Simulation summary

reaction Ir(EtCp)(cod)* → Ir(EtCp)* + cod* on Ir(111) precovered with 1.2 (EtCp) per nm², 1.61 nm² cell, cod: 1,5-cyclooctadiene by harmonic transition-state theory on RPBE//rev-vdW-DF2 (remark: a lower path, on which other bonds change too, may exist; DFT didn't follow the whole path; may be too fast, as any rise to the separated fragments isn't counted; the reactant is unbound in this method, so this means little) -> log₁₀ of the forward rate constant k_f (s⁻¹) at 200 °C -12.0, log₁₀ of the forward rate constant k_f (s⁻¹) at 300 °C -7.6, log₁₀ of the forward rate constant k_f (s⁻¹) at 400 °C -4.6
the reaction Ni(CH2CHCH2)(Cp)* → Ni(cyclo[CCHCHCHCH])(CH2CHCH2)* + H* on Ni-terminated δ-Ni2Si(100) (axes b < a < c) by harmonic transition-state theory on optB88-vdW//rev-vdW-DF2 (remark: the same calculation in rev-vdW-DF2 missed its lab check on barriers; an adsorbate's ring lies on the surface, and has nearly left its metal; close to its periodic image, so may depend on the cell's size; the barrier may be too low, as DFT didn't follow the whole path) -> log₁₀ of the forward rate constant k_f (s⁻¹) at 200 °C -1.3, log₁₀ of the forward rate constant k_f (s⁻¹) at 300 °C 1.3, log₁₀ of the forward rate constant k_f (s⁻¹) at 400 °C 3.1, log10(k_rev/s⁻¹) at 300 °C, per site at unit coverages 1.4